Within TPSSh, orthorhombic Li2Ba2BiSb [Imma] (remark: doubtful: it includes the strain energy of another functional's geometry) is found to have a mixing energy relative to LiBaBi and LiBaSb in the P4/nmm structure of -0.726 meV per atom.